Simulation summary

1. CaLiPb (I4/mmm): hybrid DFT (HSE06) lowest zone-centre optic mode frequency (negative when imaginary) 38.48 cm-1
2. AlYLi₂SeS₃ (Pm, No. 6): DFT (PBEsol) lowest zone-centre optic mode frequency (negative when imaginary) 82.85 cm-1, ε∞ (isotropic average) 6.672, n_avg (long-wavelength limit, mean over directions) 2.583
3. Y2RuNiZn (Imm2), -2% biaxial strain in the (001) plane: DFT (r2SCAN) lowest zone-centre optic mode frequency (negative when imaginary) 92.71 cm-1
4. CsKH2S2 (Pm): PET-OMat-S (machine-learned potential) lowest zone-centre optic mode frequency (negative when imaginary) 28.82 cm-1